Nb(NtBu)(NEt2)3 adsorbed on α-cristobalite SiO2(101) with 4.9 single silanols per nm², coverage 0.61 per nm², intact
functional: HSE06-D3//r²SCAN+rVV10
remark: the same calculation in r2SCAN+rVV10 missed its lab check; at best metastable, as a reacted form is lower in r2SCAN+rVV10
adsorption energy E_ads (negative = exothermic): -1.24 eV

SiH4 on unpassivated IrO2(110), not dissociated, surface concentration 0.83E14 cm-2
functional: vdW-DF2
remark: the same calculation in r2SCAN+rVV10 missed its lab check; the thin slab distorts; at best metastable, as a reacted form is lower in r2SCAN+rVV10
adsorption energy E_ads (negative = exothermic): -1.00 eV

tricarbonyl(1,3-cyclohexadiene)ruthenium adsorbed on amorphous Si2N2O with 1.7 NH2, 3.4 OH and 3.4 NH per nm², not dissociated, surface concentration 0.85E14 cm-2
functional: rev-vdW-DF2//r²SCAN+rVV10
remark: not checked against measurements; one small patch, and a learned potential made the glass; the surface is metastable, as it has a lower form
adsorption energy E_ads (negative = exothermic): -0.71 eV

Cr(acac)3 adsorbed on bare Cu(111), not dissociated, surface concentration 0.67E14 cm-2
functional: rev-vdW-DF2
remark: the same calculation in r2SCAN+rVV10 missed its lab check; partly dissociated, with a bond stretched by over 18%
adsorption energy E_ads (negative = exothermic): -0.63 eV

O2/Ru(0001)
functional: RPBE//rev-vdW-DF2
remark: the same calculation in rev-vdW-DF2 missed its lab check; some starts fell apart, so it may be short-lived
E_ads (negative if bound): -0.36 eV
E_form using H2O gas and H2 gas as references: 4.36 eV

N2 on Si-terminated tetragonal MoSi2(112) in the presence of preadsorbed nitrogen (9.7 × 10¹⁴ atoms/cm²), supercell area of 1.24 nm²
functional: optB88-vdW//rev-vdW-DF2
remark: the same calculation in rev-vdW-DF2 missed its lab check on clean surfaces; the surface itself rearranges; the layer has a lower arrangement that the search missed; may include a further rebuilding of the surface
E_ads (negative if bound): -0.25 eV
ΔE_ads relative to the clean surface (positive = weaker adsorption): -0.09 eV

Cl2 on hydroxylated wurtzite ZnO (10-10) with 3.0 on-top OH, 3.0 bridging OH and 3.0 co-adsorbed H2O molecules per nm², not dissociated, surface concentration 0.75E14 cm-2
functional: HSE06-D3//r²SCAN+rVV10
remark: not checked against measurements
adsorption energy E_ads (negative = exothermic): -0.34 eV

O2 adsorbed on amorphous Si3N4 with 4.3 NH2 and 4.3 NH per nm², coverage 0.86 per nm², intact
functional: RPBE-D3//r²SCAN+rVV10
remark: not checked against measurements; one small patch, and a learned potential made the glass; the surface is metastable, as it has a lower form; at best metastable, as a reacted form is lower in r2SCAN+rVV10
adsorption energy E_ads (negative = exothermic): -0.15 eV